Y5Cu4Ga in P4/mmm (pressure: 1 GPa) was studied in r²SCAN, where its density of states N(E) averaged over approximately EF ± 0.2 eV equals 0.566 states/eV per atom.

YZrTiNi9 in R3m (ε_biax = +2% in the (0001) plane, all other strains zero) was studied in GGA-PBEsol, where its calculated bandgap equals 0.00 eV.

Ga2BN3 in Imm2 (pressure: 2.5 GPa) was studied in GAM, where its effective mass of electrons equals 0.27 mₑ.

InNbS3 in P2_1/m was studied in DFT-LDA, where its density of states N(E) averaged over approximately EF ± 0.2 eV equals 0.224 states/eV per atom.